Simulation summary

HSE06 predicts that K₈SnBi₄ [No. 227] (remark: without spin-orbit coupling) has a computed band gap of 0.4 eV.
HSE06 predicts that LiAlGe [F-43m] has a computed band gap of 0.4 eV.
G0W0 with spin-orbit coupling predicts that RbK3Hg4Sb4Te10Se2 [Pm] has a computed band gap of 1.6 eV.
HSE06 predicts that sinoite (disilicon dinitride oxide) has a computed band gap of 6.6 eV.